When the double perovskite WCuSr2O6 (1 0 0) surface (8.0 Å thick) is calculated with HSE06 (remark: doubtful), the calculated bandgap energy is 0.8 eV. When the GaIn2AsSb2 (1 0 0) surface (space group I-4m2) (8.8 Å thick) is calculated with HISS+SOC, the calculated bandgap energy is 1.3 eV.